First-principles data

| Formula | Space group | System | Theory | Theoretical energy band gap [eV] |
|---|---|---|---|---|
| (110) TiVFeCo surface | F-43m | 6.1 Å thick film | BEEF-vdW | 0.00 |
| Pb2Sn4S3Se3 | P-3m1 | - | BEEF-vdW | 0.00 |
| YBr3 | R-3 | freestanding sheet, 3L | rVV10 | 3.71 |
| (001) monoclinic EuI2 surface | - | 7.7 Å thick film | HSE06 | 3.37 |
| (100) NaPSe3 surface | P-1 | 11.8 Å thick film | HSE06 | 2.32 |
| Zr4CoPt | I422 | - | SOGGA | 0.00 |
| MgCu3S2Te2 | C2 | - | HSE06 | 0.00 |
| (110) HfPtNiIn surface | F-43m | 6.8 Å thick film | HSE06 | 0.00 |
| LaSc2Ga4 | Immm | (010) surface, 8.3 Å film | r²SCAN+SOC | 0.00 |
| Zr4Pd4Cu4Ga2AlIn | I-42m | - | LDA | 0.00 |
| Ta5Al6 | Cmmm | - | MS-PBEl | 0.00 |
| (010) Fe4Co3PtNi2 surface | Amm2 | 7.2 Å thick film | HISS | 0.00 |
| MnFeCoNi | I-4m2 | - | TASK | 0.00 |
| Ni2BiSbP2 | P21 | - | HSE06 | 0.00 |
| (10-10) MgY4Zn2Al surface | R-3m | 5.9 Å thick film | HSEsol | 0.00 |
| Rb2Ni3S4 | Fmmm | - | r²SCAN+rVV10 | 1.00 |
| palmierite-type K2PbMo2O8 | - | - | evGW@r²SCAN | 6.31 |
| Zr3NbS8 | R-3m | freestanding sheet, 2L | HSE12s | 0.00 |
| Bi2Sb2SeSTe4 | - | freestanding sheet | HSEsol | 1.10 |
| Ta3VSe10 | Pm | - | HSE06+D3 | 1.25 |
| FePt2Ga | I4/mmm | - | HSE06 | 0.00 |
| CsMnInCl6 | P312 | - | HSE06 | 4.15 |
| (100) Li2HgHF6 surface | C2/m | 8.4 Å thick film | HSE03+SOC | 0.00 |
| WIr | - | (110) film, about 8 Å thick ({100} on the underlying cubic axes), with Co for the outermost Ir | mBEEF | 0.00 |